Simulation summary

compound  system  functional  force pulling the Pt back (at 19.34 fs) [eV/Å]  force pulling the Pt back (at 37.03 fs) [eV/Å]  force pulling the Pt back (at 55.63 fs) [eV/Å]  force pulling the Pt back (at 75.39 fs) [eV/Å]  force pulling the Pt back (at 100.47 fs) [eV/Å]  force pulling the Pt back (at 128.18 fs) [eV/Å]
bare Pt(111) slab  recoil ejection of Pt from the surface, initial kinetic energy 10.52 eV on the highest Pt atom (Pt-Pt bonds to the surface: 9), velocity 25° from the outward normal at a random open azimuth, 0.80 nm² cell, 0 K, one trajectory  r2SCAN molecular dynamics  1.30  1.48  2.15  2.85  2.85  2.35